Simulation summary

Rh-site Ni (next to 6 Al and 3 U) in URhAl in No. 189 (1 in 9) was studied in MACE-MPA-0 (machine-learned potential), where its substitution energy E$_{sub}$ equals 0.77 eV.
P-site Au (site 4 of 4) in black ZnP$_{2}$ (1 in 16) was studied in MS1 (remark: doubtful: it includes the strain energy of another functional's geometry), where its substitution energy E$_{sub}$ equals 1.71 eV.
Within mBEEF, As substituting for Sn (next to 1 Ge, 1 Si and 2 Sn) in SnGe2Si4 in P1 (1 in 4) (remark: doubtful: it includes the strain energy of another functional's geometry) is found to have a substitution energy E$_{sub}$ of -0.10 eV.
Na-site Mg in NaO$_{3}$Cl in No. 198 (1 in 8) was studied in r²SCAN, where its substitution energy E$_{sub}$ equals 1.92 eV.
Nb substituting for Hf in HfTi5AlC3 in R3m (1 in 4) was studied in rev-vdW-DF2 (remark: doubtful: it includes the strain energy of another functional's geometry), where its substitution energy E$_{sub}$ equals 0.20 eV.
Within PBEsol, Ta-site Mg in C15 TaCr$_{2}$ (1 in 8) is found to have a substitution energy E$_{sub}$ of 1.36 eV.
Within r²SCAN+rVV10, Sn-site Sb in Au$_{3}$SnP$_{7}$ in No. 11 (1 in 4) is found to have a substitution energy E$_{sub}$ of 1.07 eV.
Sn-site Al in IrSn in No. 164 (1 in 18) was studied in PET-OMAD-S (machine-learned potential), where its substitution energy E$_{sub}$ equals -0.12 eV.
Zr substituting for Y in Y2RuAgC in P4/mmm (1 in 12) was studied in PET-MAD-S 1.6 (machine-learned potential), where its substitution energy E$_{sub}$ equals 0.44 eV.
Within PET-OMat-S (machine-learned potential), Mg-site Pb in MgIn$_{2}$ in No. 139 (1 in 9) is found to have a substitution energy E$_{sub}$ of 0.36 eV.
Co-site Ga (6-fold site) in Zr$_{4}$Co$_{7}$Ge$_{6}$ in No. 229 (1 in 14) was studied in r²SCAN, where its substitution energy E$_{sub}$ equals 2.01 eV.
Within r²SCAN+D3(BJ), P substituting for As (6-fold site) in La2PtAs2 in P63/mmc (1 in 12) is found to have a substitution energy E$_{sub}$ of 0.06 eV.